Within LDA (VWN), PdPtSi₂ in Pmc2₁, No. 26 is found to have a computed band gap of 0.00 eV.
Within LDA, a Te-for-Br substitution (Te_Br) (site 3 of 3) in NbBr₄ in C2/m, No. 12 (dopant: Te, 4.17%) (remark: doubtful: the moment doesn't fit the electron count, so bands are partly filled on this k-mesh) is found to have a total spin magnetic moment of the cell of 0.880 μB and a max. atomic spin moment ms of 0.559 μB.
The (112̄0) surface plane of ordered AlP₀.₂As₀.₈ in R3m, No. 160 (film 8.0 angstroms in thickness) was studied in PBEsol, where its electron affinity χ equals 4.38 eV.
A Se-for-Te substitution (Se_Te) in 1T-PtTe₂ (1 out of 18) was studied in PBE+D3(BJ), where its unit cell dimension a equals 4.037 Å, its c equals 5.068 Å, its average distance from the dopant site to its 3 nearest neighbors equals 2.609 Å and its change in average atomic volume equals -0.893 %.